[r2SCAN meta-GGA] cubic SrTiO3 (Pm-3m) with W/(W+Ti) = 3.7% (6.2×10²⁰ cm⁻³), periodic neutral impurities, r2SCAN lattice of the undoped host, spin-orbit coupling neglected (remark: not checked against measurements): host-core-aligned shift of the valence band maximum (VBM) with doping = -0.072 eV, unfolded spectral weight of the valence band maximum = 99 %, VBM weight on W = 0.0 %, CBM shift upon doping, with host-core alignment = -0.046 eV, retained spectral weight at the conduction band minimum (CBM) = 70 %, proportion of the CBM wavefunction residing on W = 13 %
[TASK on r2SCAN geometries] GaP (F-43m) at 6.25% S occupancy of the P site (1.5×10²¹ S atoms per cm³), periodic neutral impurities, r2SCAN lattice of the undoped host, spin-orbit coupling neglected (remark: not checked against measurements): host-core-aligned shift of the valence band maximum (VBM) with doping = -0.143 eV, unfolded spectral weight of the valence band maximum = 96 %, VBM weight on S = 2.6 %, CBM shift upon doping, with host-core alignment = -0.124 eV, retained spectral weight at the conduction band minimum (CBM) = 88 %, proportion of the CBM wavefunction residing on S = 5.3 %